Simulation summary

| Compound | Symmetry | Case | Theory | Remark | ΔHf [eV per atom] |
|---|---|---|---|---|---|
| BaCuSO | #47 | - | PBEsol | - | -1.15 |
| Co2AgSb4 | R-3m | - | LDA | - | -0.08 |
| KCdCO3Cl | #187 | - | PBEsol | - | -1.52 |
| Rh6MnCuGa8 | #139 | - | r2SCAN | doubtful: it includes the strain energy of another functional's geometry | -0.55 |
| TaAgCu | #129 | - | PET-OMat-S (machine-learned potential) | - | 0.07 |
| cadmium cyanamide | #166 | - | RPA@r2SCAN | - | 0.11 |
| Ru4AgPt3Al8 | #139 | - | r2SCAN-L | doubtful: it includes the strain energy of another functional's geometry | -0.77 |
| CoAl6Ge2 | #174 | - | PBEsol | - | -0.10 |
| Na4Y2ScInSe8 | C2/m | - | r2SCAN-L | doubtful: it includes the strain energy of another functional's geometry | -1.62 |
| HfPd8 | #139 | - | PBEsol | - | -0.45 |
| CaYZn2Ga4 | #38 | - | r2SCAN | - | -0.46 |
| W4AuGeC2 | #187 | - | r2SCAN | - | 0.19 |
| Ag5Pt2 | I4/mmm | - | MACE-MPA-0 (machine-learned potential) | - | 0.00 |
| NiAg6Al | #123 | - | r2SCAN | - | 0.09 |
| NbAu4 | #166 | - | PET-OMat-S (machine-learned potential) | - | -0.03 |
| Gd2Ag2In | P4/mbm | - | PBEsol | - | -0.41 |
| SrCu3Sn4O12 | Im-3 | - | vdW-DF2 | - | -1.64 |
| tantalum phosphide | #187 | - | mBEEF | - | -0.88 |
| Sr3HfFe2O9 | P4/mmm | - | r2SCAN | - | -2.74 |
| Au3VO4 | I-42m | - | PBEsol | - | -0.58 |
| RbHg2GaTe4 | #23 | - | r2SCAN | - | -0.52 |
| La2FePdGe4 | #38 | spins ferromagnetic | SOGGA | doubtful: it includes the strain energy of another functional's geometry | -0.74 |
| Ba2WInO6 | Fm-3m | - | PBEsol | - | -2.44 |
| Ba2SrCaSe3S | C2/m | C2/m order with 50% unlike pairs | r2SCAN | - | -2.35 |